First-principles data

Within rev-vdW-DF2, AlH(CH3)_ad on the CoAl(110) facet terminated by both Al and Co and already bearing CH3 at a surface density of 6.6 nm⁻² (surface cell area 0.91 nm²) (remark: the layer rearranges into a higher form than its reference, and a lower one may exist) is found to have a shortest Al–Co bond length between adsorbate and surface of 2.32 angstrom, a shortest Al(adsorbate)–Al(surface) bond length of 2.77 angstrom, a shortest H–Co bond length between adsorbate and surface of 1.53 angstrom, a d(Al–C) in the adsorbate of 1.96 angstrom, a d(C–H) in the adsorbate of 1.10 angstrom and a d(Al–H) in the adsorbate of 1.90 angstrom.